According to r2SCAN meta-GGA, Zr13Rh2 (P-1) has a mean Bader charge (Zr) of 0.34 e and a mean Bader charge (Rh) of -2.22 e. According to r2SCAN meta-GGA, rhombohedral KLuTa6Cl18 (R3) has a mean Bader charge (K) of 0.90 e, a mean Bader charge (Lu) of 2.16 e, a mean Bader charge (Ta) of 1.44 e and a mean Bader charge (Cl) of -0.65 e. According to r2SCAN+rVV10, triclinic C14H32MgN10O16 (P-1) has a mean Bader charge (Mg) of 1.78 e, a mean Bader charge (C) of 1.03 e, a mean Bader charge (O) of -1.21 e, a mean Bader charge (N) of -1.11 e and a mean Bader charge (H) of 0.44 e. According to r2SCAN+rVV10, tetragonal AuSn3Se2 (I4/mmm) has a mean Bader charge (Au) of -0.81 e, a mean Bader charge (Sn) of 0.86 e and a mean Bader charge (Se) of -0.89 e. According to r2SCAN meta-GGA, SrPt2Sb2 (C2/m) has a mean Bader charge (Sr) of 1.46 e, a mean Bader charge (Pt) of -0.94 e and a mean Bader charge (Sb) of 0.21 e. At the r2SCAN meta-GGA level, tetragonal In6SnBi (P4/mmm) shows a mean Bader charge (In) of 0.08 e, a mean Bader charge (Sn) of -0.18 e and a mean Bader charge (Bi) of -0.28 e. At the r2SCAN meta-GGA level, tetragonal MgCoIn4 (I4/mcm) shows a mean Bader charge (Mg) of 1.54 e, a mean Bader charge (Co) of -0.75 e and a mean Bader charge (In) of -0.20 e. According to r2SCAN+U, monoclinic Ag4Ni2F9 (C2/c) has a mean Bader charge (Ag) of 0.91 e, a mean Bader charge (Ni) of 1.49 e and a mean Bader charge (F) of -0.74 e. At the r2SCAN meta-GGA level, monoclinic BiSc6Se5 (C2/m) shows a mean Bader charge (Bi) of -1.56 e, a mean Bader charge (Sc) of 1.57 e and a mean Bader charge (Se) of -1.58 e. According to r2SCAN+rVV10, monoclinic Ge2AsTe6 (C2/c) has a mean Bader charge (Ge) of 0.39 e, a mean Bader charge (As) of 0.13 e and a mean Bader charge (Te) of -0.15 e. At the r2SCAN meta-GGA level, Y2Rh3Si5 (Ibam) shows a mean Bader charge (Y) of 1.74 e, a mean Bader charge (Rh) of -1.38 e and a mean Bader charge (Si) of 0.13 e. At the r2SCAN meta-GGA level, orthorhombic TiO(SO4) (Pnma) shows a mean Bader charge (Ti) of 2.42 e, a mean Bader charge (S) of 4.18 e and a mean Bader charge (O) of -1.32 e.